HfCrN (P4/nmm, #129), (100) slab, film thickness 4.6 Å / PBEsol+DMFT / calculated E$_{gap}$ 0.0 eV
Ca$_{2}$MgTe$_{3}$ (Immm, #71) / SevenNet-0 (machine-learned potential) / Debye temperature from elastic constants 230.9 K
Co8MnAl3Ga4 (Pm-3m) / DFT (r2SCAN) / net magnetization 0.4 μB per atom
NbAu2 (P6/mmm), (10-10) surface, 4.0 Å film / r²SCAN+SOC / density of states within about 0.2 eV of the Fermi energy 1.345 states/eV per atom